Calculated properties

Pd12Ag6Se (space group R-3) was studied in r2SCAN meta-GGA, where its mean Bader charge (Pd) equals -0.06 e, its mean Bader charge (Ag) equals 0.14 e and its mean Bader charge (Se) equals -0.09 e. As5 Cs3 O9 (space group P31m) was studied in r2SCAN meta-GGA, where its mean Bader charge (Cs) equals 0.89 e, its mean Bader charge (As) equals 1.71 e and its mean Bader charge (O) equals -1.25 e. Ni2 O5 Zn1 (space group C2/m) was studied in r2SCAN+U, where its mean Bader charge (Zn) equals 1.38 e, its mean Bader charge (Ni) equals 1.37 e and its mean Bader charge (O) equals -0.83 e. Cd1 Ge2 O5 (space group P-1) was studied in r2SCAN meta-GGA, where its mean Bader charge (Cd) equals 1.40 e, its mean Bader charge (Ge) equals 2.53 e and its mean Bader charge (O) equals -1.29 e. Within r2SCAN meta-GGA, copper silicide (Cu3Si) (space group P63/mmc) is found to have a mean Bader charge (Cu) of -0.01 e and a mean Bader charge (Si) of 0.02 e. Within r2SCAN meta-GGA, intermetallic Ca2IrZn3Ga4 (space group P-4m2) is found to have a mean Bader charge (Ca) of 1.41 e, a mean Bader charge (Ir) of -1.28 e, a mean Bader charge (Zn) of -0.25 e and a mean Bader charge (Ga) of -0.19 e. Within r2SCAN+rVV10, rubidium magnesium zirconium selenide (Rb2MgZr2Se6) (space group C2/m) is found to have a mean Bader charge (Rb) of 0.81 e, a mean Bader charge (Mg) of 1.69 e, a mean Bader charge (Zr) of 2.09 e and a mean Bader charge (Se) of -1.25 e. Within r2SCAN meta-GGA, BaMgGa (space group P-62m) is found to have a mean Bader charge (Ba) of 1.07 e, a mean Bader charge (Mg) of 1.01 e and a mean Bader charge (Ga) of -2.08 e.